Calculated properties

| formula | symmetry | system | method | result |
|---|---|---|---|---|
| Ru | P63/mmc | in compression along [0001], other stresses relaxed | r2SCAN meta-GGA | Ru–Ru distance for the most elongated neighbor pair under 0% compressive strain 2.704 angstrom; Ru–Ru distance for the most elongated neighbor pair under 0.8% compressive strain 2.710 angstrom; Ru–Ru distance for the most elongated neighbor pair under 2% compressive strain 2.718 angstrom; Ru–Ru distance for the most elongated neighbor pair under 4% compressive strain 2.734 angstrom; Ru–Ru distance for the most elongated neighbor pair under 6% compressive strain 2.753 angstrom; Ru–Ru distance for the most elongated neighbor pair under 8% compressive strain 2.778 angstrom |
| RuAl | Pm-3m | under a constant hydrostatic pressure of 8 GPa, in tension along [100], other stresses relaxed, stress and strain counted from the hydrostatic state | r2SCAN meta-GGA | d(Ru–Ru) (most elongated Ru–Ru bond, tensile strain ε = 12.5%) 3.316 angstrom; d(Ru–Ru) (most elongated Ru–Ru bond, tensile strain ε = 15%) 3.390 angstrom; d(Ru–Ru) (most elongated Ru–Ru bond, tensile strain ε = 16.3%) 3.429 angstrom; d(Ru–Ru) (most elongated Ru–Ru bond, tensile strain ε = 17.5%) 3.464 angstrom; d(Ru–Ru) (most elongated Ru–Ru bond, tensile strain ε = 18.1%) 3.482 angstrom; d(Ru–Ru) (most elongated Ru–Ru bond, tensile strain ε = 18.8%) 3.500 angstrom |